orthorhombic Mg1 Sc1 Zn10 (space group Pmmm) by DFT (r2SCAN) => CIELAB lightness L* 82, a* 1, CIELAB b* -3, CIELAB chroma C* 3